Simulation summary

L10 CuNi (P4/mmm), (110) surface, 12.2 Å film by PBEsol -> mean distance to the nearest neighbour 2.442 Å, distance between the film's outermost nuclei 10.46 Å, shortest distance between two atoms 2.403 Å
strontium monosilicide (Cmcm), (100) face, 4.7 Å film by LDA -> mean distance to the nearest neighbour 2.703 Å, distance between the film's outermost nuclei 3.143 Å, shortest distance between two atoms 2.369 Å
tantalum tungsten silicide (TaW2Si6) (C2/m), (100) face, 7.9 Å film by r²SCAN -> mean distance to the nearest neighbour 2.544 Å, distance between the film's outermost nuclei 6.377 Å, shortest distance between two atoms 2.504 Å
half-Heusler LiInSn, (110) face, 7.1 Å film by PBEsol -> mean distance to the nearest neighbour 2.881 Å, distance between the film's outermost nuclei 5.364 Å, shortest distance between two atoms 2.847 Å
CuI (P4/nmm), sheet, 1 layer by r2SCAN+D3(BJ) -> mean distance to the nearest neighbour 2.646 Å, height between the outermost atoms 3.415 Å, lattice constant a 4.044 Å
NbSe2 (P63/mmc), sheet, 1 layer by PBE+D3(BJ) -> mean distance to the nearest neighbour 2.601 Å, height between the outermost atoms 3.369 Å, lattice constant a 3.434 Å
MgCd3Te4 (R3m), (11-20) surface, 6.9 Å film by PBEsol -> mean distance to the nearest neighbour 2.759 Å, distance between the film's outermost nuclei 4.978 Å, shortest distance between two atoms 2.732 Å
scandium aluminum nitride (Sc3Al2N5) (C2/m), (100) face, 17.6 Å film by PBEsol -> mean distance to the nearest neighbour 2.048 Å, distance between the film's outermost nuclei 16.44 Å, shortest distance between two atoms 1.856 Å
vanadium chloride (V2Cl) (C222), (001) face, 17.2 Å film by PBE -> mean distance to the nearest neighbour 2.396 Å, distance between the film's outermost nuclei 15.31 Å, shortest distance between two atoms 2.380 Å
platinum palladium selenide (PtPdSe4) (P2_1/c), (010) face, 11.6 Å film by PBEsol -> mean distance to the nearest neighbour 2.403 Å, distance between the film's outermost nuclei 9.429 Å, shortest distance between two atoms 2.355 Å
MgCdO2 (P4/mmm), (110) surface, 11.5 Å film by PBE -> mean distance to the nearest neighbour 2.208 Å, distance between the film's outermost nuclei 9.353 Å, shortest distance between two atoms 2.109 Å
RuCoSi2, (100) film, about 9 Å thick, with Ir for the outermost Ru by PBE -> mean distance to the nearest neighbour 2.315 Å, height between the outermost atoms 8.161 Å, distance from a replaced site to the nearest atom of the rest of the film 2.319 Å
NiAs-type iron telluride, (11-20) face, 8.0 Å film by PBEsol -> mean distance to the nearest neighbour 2.501 Å, distance between the film's outermost nuclei 6.232 Å, shortest distance between two atoms 2.485 Å
alpha-V2O5 (Pmmn), (010) surface, 11.5 Å film by PBEsol -> mean distance to the nearest neighbour 1.696 Å, distance between the film's outermost nuclei 10.15 Å, shortest distance between two atoms 1.591 Å
CoPdGeSi (P2_1), (100) face, 14.1 Å film by PBEsol -> mean distance to the nearest neighbour 2.385 Å, distance between the film's outermost nuclei 12.56 Å, shortest distance between two atoms 2.284 Å
scandium aluminate (C2/m), (001) face, 19.2 Å film by PBE -> mean distance to the nearest neighbour 1.928 Å, distance between the film's outermost nuclei 16.98 Å, shortest distance between two atoms 1.806 Å
Ga3AlAs2P2 (Cm), (010) surface, 3.9 Å film by r²SCAN -> mean distance to the nearest neighbour 2.318 Å, distance between the film's outermost nuclei 2.591 Å, shortest distance between two atoms 2.278 Å
tungsten molybdenum oxide (WMoO6) (Amm2), 2D slab, 3 layers by rev-vdW-DF2 -> mean distance to the nearest neighbour 1.811 Å, height between the outermost atoms 21.16 Å, mean spacing of the layers 7.382 Å
gold copper antimonide (AuCuSb2), (10-10) thin film, about 11 Å thick, with Pb for the outermost Sb by PBE -> mean distance to the nearest neighbour 2.699 Å, height between the outermost atoms 10.29 Å, distance from a replaced site to the nearest atom of the rest of the film 2.887 Å
Ga2CS (R3m), (11-20) face, 3.5 Å film by PBE -> mean distance to the nearest neighbour 2.037 Å, distance between the film's outermost nuclei 2.002 Å, shortest distance between two atoms 1.938 Å
Ga2SeS (P6_3mc), 2D slab, 2 layers by r2SCAN+D3(BJ) -> mean distance to the nearest neighbour 2.393 Å, height between the outermost atoms 12.60 Å, mean spacing of the layers 7.934 Å
orthorhombic tridymite (silica) (C222_1), (110) face, 13.0 Å film by PBEsol -> mean distance to the nearest neighbour 1.605 Å, distance between the film's outermost nuclei 10.81 Å, shortest distance between two atoms 1.543 Å
hexagonal Laves phase Be2V, (10-10) face, 7.5 Å film by PBEsol -> mean distance to the nearest neighbour 2.194 Å, distance between the film's outermost nuclei 6.203 Å, shortest distance between two atoms 2.088 Å
Ru-Rh compound Ru2Rh (C2/c), (001) face, 8.5 Å film by LDA -> mean distance to the nearest neighbour 2.553 Å, distance between the film's outermost nuclei 6.296 Å, shortest distance between two atoms 2.542 Å